DFT results

At the RPBE-D3//r²SCAN+rVV10 level, SiMeCl3 adsorbed on bare α-Al2O3(0001) (coverage 0.73 per nm², intact) (remark: not checked against measurements; at best metastable, as a reacted form is lower in r2SCAN+rVV10) shows an adsorption energy (negative if bound) of -0.86 eV.
At the PBEsol ΔSCF on HSE06 geometries level, a Si atom (bonded to 3 Si at 2.35 to 2.42 Å; 2.0 Å from the defect's centre; 3.9 Å into the Si from the interface) at a Si vacancy (charge 0; 4.8 Å into the Si from the interface) in a stack of SiO₂ film on the Si(001) substrate in model 3 (remark: atoms' shifts narrowly missed their lab check; one small model of the interface; the frozen core made Si's shifts 12% too large in test molecules) shows a core-level Si 2p binding-energy shift (relative to the same atom without the defect) of 0.32 eV, an initial-state part of the Si 2p shift (relative to the same atom without the defect) of 0.63 eV and a final-state (screening) part of the Si 2p shift (relative to the same atom without the defect) of -0.31 eV.
According to r²SCAN+rVV10, wurtzite AlN with substitutional Ca (2.08% of cations) and substitutional O (2.08% of anions) (zero external stress, random alloy modelled by one Al₄₇CaN₄₇O SQS) has a longitudinal sound speed along c at open circuit of 10.99 km/s.
According to LAK + Landauer transport, boron at a Σ19 [11̄0](116) symmetrical tilt grain boundary in body-centered cubic molybdenum (interstitial, 1.63 solute atoms/nm²) (remark: the same calculation in r2SCAN missed its lab check on pure metals' clean boundaries; may not be converged) has a specific resistance added to the clean boundary's of -0.065 fΩ m², a specific resistance of 0.831 fΩ m², a mean electron reflection probability of 49.7 % and a Landauer conductance per area of 0.5984 ×10¹⁵ S/m².
According to r²SCAN+rVV10//rev-vdW-DF2, the reaction Ni(dmap)* → Ni(CH3N(CH3)CH2C(CH3)O)* + H* on Al/Ni-terminated NiAl(110) (dmap: 1-dimethylamino-2-propoxide) (remark: this method puts whole depositions too far uphill) has a reaction energy (each species adsorbed separately) of 0.73 eV.
According to LAK on r²SCAN geometries, an O atom (bonded to 4 In at 2.17 to 2.38 Å) in In₂O₃ in the amorphous phase (quenched structure 3, no defects) (remark: such values missed their lab check; a learned potential made the glass) has a quadrupole coupling C_Q of ¹⁷O of 2.20 MHz.
According to r²SCAN+rVV10, the reaction [C2H3O2]* + MoCp2H2 → H* + [C2H3O2]MoH(C5H5)2* (MoCp2H2 = bis(cyclopentadienyl)dihydridomolybdenum) at a full inhibitor layer of acetic acid (bound by AcOH → C2H3O2* + ½ H2; 7.4 per nm²), less one molecule per cell, on pristine W(110) (1.48 nm² supercell) (remark: not checked against measurements; from a constrained structure, not a true saddle) has a transition-state energy (relative to the separated reactants) of 7.48 eV and an activation barrier (from the adsorbed state) of 7.92 eV.
At the ωB97M(2)//PBE0-D3(BJ) level, the gas-phase reaction SiMe3(iPr) → SiHMe3 + propene (remark: not checked against measurements) shows a reaction enthalpy at 298 K of 114.7 kJ/mol.
According to harmonic transition-state theory on optB88-vdW//rev-vdW-DF2, the reaction CHC(CF3)O* → CF3CO* + CH* on Ir(211) (remark: the same calculation in rev-vdW-DF2 missed its lab check on barriers) has a log10 of the forward rate constant in s⁻¹ (200 °C) of 3.5, a log10 of the forward rate constant in s⁻¹ (300 °C) of 5.2, a log10 of the forward rate constant in s⁻¹ (400 °C) of 6.4 and a log10 of the backward rate constant in s⁻¹ (300 °C, per site at unit coverages) of 0.3.
At the RPBE//rev-vdW-DF2 level, the reaction Ru(acac)2(CO)2(g) → Ru(s) + 3 C2H2(g) + 6 CO(g) + 4 H2(g) (acac: acetylacetonate) (remark: this method missed its lab check, putting depositions too far uphill) shows an electronic reaction energy of 13.46 eV, a reaction free energy with each gas at 1 bar (200 °C) of 3.44 eV, a reaction free energy with each gas at 1 bar (300 °C) of 1.68 eV and a reaction free energy with each gas at 1 bar (400 °C) of -0.09 eV.
According to rev-vdW-DF2, Al(C₂H₅)₃ adsorbed on aluminum-terminated RuAl(100) after deposition of 14.9 at./nm² of aluminum (surface cell area 1.07 nm²) (remark: an adsorbed state may be short-lived; the layer is metastable) has a net Bader charge on the adsorbate of -0.30 e, a work function change on adsorption of -0.26 eV and a highest harmonic wavenumber of the adsorbate of 2987 cm-1.
At the DFT (LDA) level, Lu/Nb co-substituted Pca2₁ ZrO₂ (Lu on 3.12% of cation sites, Nb on 3.12% of cation sites) (zero external stress, random alloy modelled by one Zr₃₀LuNbO₆₄ SQS) (remark: not checked against measurements) shows a Hill bulk modulus of 222 GPa and a Hill shear modulus of 109 GPa.
At the transition-state theory on RPBE//r²SCAN+rVV10 level, the etch step HF(g) → F (on 1 Hf) + H (on 1 O) (HF splitting its H-F bond, starting over Hf and O) on amorphous HfO2 with 6.7 OH per nm² (1.19 nm² cell) (remark: not checked against measurements; one patch of a glass that a learned potential made) shows a log10 of the rate constant of crossing the barrier in s⁻¹ (from the adsorbed state, 25 °C) of 4.9, a log10 of the rate constant of crossing the barrier in s⁻¹ (from the adsorbed state, 250 °C) of 8.0 and a log10 of the rate constant of crossing the barrier in s⁻¹ (from the adsorbed state, 600 °C) of 9.7.
At the DFT (r2SCAN) level, the 12 non-hydroxyl O atoms (those within 4 Å of the defect) at interstitial H (charge +1; as a hydroxyl; nearest metals In at 2.5 Å, Zn at 2.5 Å, Zn at 2.7 Å, Zn at 2.7 Å and In at 2.7 Å) in a-InGaZnO₄ cooled at a rate of 270 × 10¹² K/s (remark: not checked against measurements; a learned potential made the glass; without the cell's charged background, about 0.2 eV higher per unit of positive charge) shows a mean initial-state O 1s binding-energy shift (relative to the same atoms without the defect) of 0.17 eV.
At the transition-state theory on r²SCAN+rVV10 (no better than guessing on published processes) level, the initial uptake of MoO2Cl2 after the inhibitor acetylacetone (enol) (100 Pa; a layer with a one-molecule gap in each cell wherever it stays) on pair of bare Cu(111) and, as its reference, amorphous HfO₂ with 6.7 OH/nm² (precursor partial pressure 10 Pa) (remark: this method missed its lab check on sticking probabilities; first steps on ideal surfaces, not a film's selectivity; one patch of a glass that a learned potential made; this approach missed its lab check on selectivity; uptake on Cu(111) may be too high; uptake on HfO2 is rough) shows a log10 of the uptake rate on Cu(111) over that on HfO2 (250 °C) of 0.0 and a log10 of the uptake rate on Cu(111) over that on HfO2 (400 °C) of -0.2.
At the scalar-relativistic r²SCAN level, an isolated neutral Cd–In atom pair (lowest electronic state found, unrestricted calculation) (remark: spin-contaminated, so the true ground state's may differ) shows a net number of unpaired spins (0.5 Å apart) of 1.
At the RPBE ΔSCF on r²SCAN+rVV10 geometries level, a Ge atom (bonded to 4 H, and to 2 Si and 2 Ti of the surface) of intact adsorbed GeH4 on clean C54 TiSi₂(001) surface (adsorbed at an areal density of 0.64/nm²) (remark: not checked against measurements; the thin slab distorts; the surface is metastable, as it has a lower form; partly dissociated, with a bond stretched by over 18%; a 3p hole stands in for the 3d one; at best metastable, as a reacted form is lower) shows a core-level Ge 3d5/2 binding-energy shift (relative to Ge bonded to 4 H in gaseous GeH4, after adding the adsorbate-free surface's work function) of -3.26 eV.
According to hybrid DFT (HSE06), substitutional Ir (IrSi) in silicon (charge-state-specific ground-state geometry) has a change in formation energy at a hydrostatic volume change of -1.5% (charge +1, Fermi level at the valence band top) of -23 meV, a change in formation energy at a hydrostatic volume change of +1.5% (charge +1, Fermi level at the valence band top) of 24 meV, a change in formation energy at -2% biaxial strain in the (001) plane in the most favourable orientation (charge +1, Fermi level at the valence band top) of 41 meV, a change in formation energy at +2% biaxial strain in the (001) plane in the most favourable orientation (charge +1, Fermi level at the valence band top) of 195 meV, a change in formation energy at -1% strain under uniaxial stress along [110] in the most favourable orientation (charge +1, Fermi level at the valence band top) of 63 meV and a change in formation energy at +1% strain under uniaxial stress along [110] in the most favourable orientation (charge +1, Fermi level at the valence band top) of 47 meV.
According to DFT (PBEsol), the band of the symmetric C-H stretch of CH3 bonded to C (3 modes per cell) at the reacting site after the step N-H* + Hf(NEtMe)4 → N-Hf(NEtMe)3* + HNEtMe on β-Si₃N₄(0001) covered with NH₂ (6.0 nm⁻²) and NH (6.0 nm⁻²) (cell area 1.5 nm²) (remark: not checked against measurements; the product may have lower forms) has an infrared intensity (per cell, field normal to the surface) of 17 km/mol.
According to LAK ΔSCF on r²SCAN geometries, an In atom (with a share of the trapped electrons; neighbours O at 2.11, 2.14 and 2.20 Å; nearest metal Ga at 2.69 Å; 3.51 Å from the defect) at interstitial H (charge -1; as a hydroxyl; nearest metals Ga at 2.5 Å, In at 2.6 Å, Ga at 2.6 Å, In at 2.8 Å and Ga at 2.9 Å) in a-InGaO (In:Ga = 1:2) (remark: not checked against measurements; a learned potential made the glass; metals trap two of the electrons, and in HSE06 such forms are almost never as stable as charge +1; includes a lasting rearrangement of the glass; without the cell's charged background, about 0.2 eV higher per unit of positive charge) has a core-level In 3d binding-energy shift (relative to its element's mean in the defect-free film) of -0.07 eV.
According to binary-encounter-Bethe (BEB) theory on Hartree-Fock orbitals with an ωB97M-V threshold, gaseous SiHCl3 (name: trichlorosilane (TCS)) has a peak total electron-impact ionization cross section of 11.8 Å².
According to RPBE, the Pt–vacancy pair moving on the Co sublattice in fluorite-type cobalt disilicide (space group Fm3̄m) (path: the lowest for long-range travel) (remark: not checked against measurements) has a migration barrier of 2.59 eV.
At the transition-state theory on HSE06-D3(BJ)//r²SCAN+rVV10 level, H2 adsorbed on a full inhibitor layer of (diethylamino)trimethylsilane (bound by SiMe3(NEt2) + H* → SiC3H9* + C4H11N; 2.8 per nm²) on non-crystalline SiO₂ with 4.1 surface OH groups per square nanometer (1.45 nm² slab cell, gas phase at 10 Pa) (remark: r2SCAN+rVV10 missed its lab check on layers' densities and losses; one patch of a glass that a learned potential made; the slab has a lower form) shows a log10 of the equilibrium fractional coverage by the intact molecule, ignoring reactions (250 °C) of -6.3.
According to DFT (LDA), polar orthorhombic (Pca21) ZrO₂ with Mg on 3.12% of the cation sites and compensating vacancies on 1.56% of the O sites (in-plane lattice fixed to the polar phase's (001) plane at +1% biaxial strain, most stable orientation of this phase, one Zr₃₁MgO₆₃ special quasirandom structure) (remark: not checked against measurements) has a shortest edge of the pseudocubic cell of 4.985 Å, a middle edge of the pseudocubic cell of 5.064 Å and a longest edge of the pseudocubic cell of 5.255 Å.
At the RPBE//r²SCAN+rVV10 level, the reaction H2O(g) → O(surface) + H2(g) on Rh(100) surface carrying 27.9 adsorbed oxygen atoms per nm², with no termination before adsorption (1.15 nm² surface cell) (remark: r2SCAN+rVV10 missed its lab check; a rebuilt layer, which a real surface needn't reach) shows a mean reaction energy (from zero up to this coverage) of 1.48 eV.
According to r²SCAN ΔSCF on r²SCAN+rVV10 geometries, an Al atom (bonded to 2 C and 2 Cl; one of 2 alike) of gaseous chlorodimethylaluminium dimer ([AlMe2Cl]2) (isolated molecule) (remark: its lab check passed, but lacked some of these elements) has a core-level Al 2p3/2 binding-energy shift (relative to Al bonded to 3 Cl in gaseous AlCl3) of -2.56 eV, an initial-state part of the Al 2p3/2 shift (relative to Al bonded to 3 Cl in gaseous AlCl3) of -2.33 eV and a final-state (screening) part of the Al 2p3/2 shift (relative to Al bonded to 3 Cl in gaseous AlCl3) of -0.23 eV.
According to r²SCAN + dilute-defect thermodynamics, orthorhombic Al₂Ti (space group Cmmm) (off-stoichiometric with 0.2 at% extra Ti, axes chosen so that a < b) (remark: this method missed its lab check on diffusion in compounds; uses lower magnetic states in which it wasn't relaxed) has an effective activation energy at 300 °C of diffusion by the Ti vacancy, formation plus migration (along a) of 4.59 eV, an effective activation energy at 300 °C of diffusion by the Al antisite-vacancy pair, formation plus migration (along a) of 6.68 eV and an effective activation energy at 300 °C of diffusion by the Ti antisite-vacancy pair, formation plus migration (along a) of 2.58 eV.
According to scalar-relativistic r²SCAN, an isolated neutral F–Te atom pair (zero of energy at infinitely separated atoms, lowest electronic state obtained) (remark: not checked against measurements) has an interaction energy (0.2 Å apart) of 8547.4 eV, an interaction energy (0.25 Å apart) of 5262.6 eV, an interaction energy (0.3 Å apart) of 3468.7 eV, an interaction energy (0.35 Å apart) of 2417.3 eV, an interaction energy (0.4 Å apart) of 1736.2 eV and an interaction energy (0.45 Å apart) of 1259.7 eV.
According to PBE0-D3(BJ), gaseous RhCp(CO)(SMe2) has a dipole moment of 2.86 D, a HOMO energy of -5.13 eV, a calculated HOMO-LUMO gap of 4.48 eV, a zero-point energy of 447.4 kJ/mol, a standard entropy at 298 K of 468 J/(mol K) and a harmonic wavenumber of the strongest infrared band of 2038 cm-1.
According to ωB97M-V/C-PCM//B3LYP-D4 with no outer waters, the aqueous equilibrium [Si(OH)4] + C2H4O3 ⇌ [Si(C2H2O3)(OH)2(H2O)] + H2O (ligand, in any protonation state: glycolate) (remark: not checked against measurements, and ωB97M-V/SMD's mean absolute error on binding constants is 8.1 log units) has a log10 of the equilibrium constant at 25 °C of -4.9.
According to harmonic transition-state theory on rev-vdW-DF2, the reaction Al(N(CH3)2)(Me-amd)* → Al(N(CH3)2)* + Me-amd* on Al-terminated θ-CuAl2(001) (Me-amd: N,N'-dimethylacetamidinate) (remark: this method missed its lab check on barriers) has a log10 of the forward rate constant in s⁻¹ (200 °C) of 5.9, a log10 of the forward rate constant in s⁻¹ (300 °C) of 7.3, a log10 of the forward rate constant in s⁻¹ (400 °C) of 8.2 and a log10 of the backward rate constant in s⁻¹ (300 °C, per site at unit coverages) of 5.3.
At the PBEsol on HSE06 geometries level, a Si dangling bond (backed by two O and one Si) (charge 0; spin moment 1 μB; 1.4 Å into the amorphous SiO2 from the interface; nearest its centre are Si at 0.0 Å, O at 1.6 Å and O at 1.6 Å) in a stack of SiO2 on Si0.75Ge0.25(110) strained to Si (remark: atoms' shifts narrowly missed their lab check; one small model of the interface) shows an initial-state O 1s binding-energy shift caused by the defect (one atom 3.7 Å from the defect's centre) of 0.00 eV, an initial-state O 1s binding-energy shift caused by the defect (mean over 3 atoms 3.8 Å from the defect's centre) of 0.03 eV and an initial-state O 1s binding-energy shift caused by the defect (mean over 2 atoms 4.2 Å from the defect's centre) of 0.04 eV.